Calculated properties

At the PBEsol on HSE06 geometries level, S on O's site next to a vacancy of Zn in wurtzite ZnO in P63mc (charge -1, spin 1/2, about Cs symmetry, nucleus: Zn with 3 O at 1.95 to 1.96 Å and 1 S at 2.30 Å, 2.3 Å from the atom with the most spin, mean of 2 alike) (remark: this charge is never the stable one) shows a quadrupole coupling eQVzz/h of ⁶⁷Zn of 11.0 MHz and a net spin on the atom (in its Voronoi cell) of 0.023 electrons.